free-standing (11-20)-cut membrane of corundum-structured Ga2O3 (R-3c) comprising 6 cationic layers, indexed on a 5.0 × 5.0 × 13.4 Å cell, with 2 H2O taken up on each face per 39 Å² cell
functional: PBEsol on r²SCAN+rVV10 geometries
remark: not checked against measurements
energy relative to the bulk β (C2/m) phase and free H2O at 0 K: 66.9 meV per cation
energy of the crystal that it was cut from relative to the bulk β (C2/m) phase: 24.7 meV per cation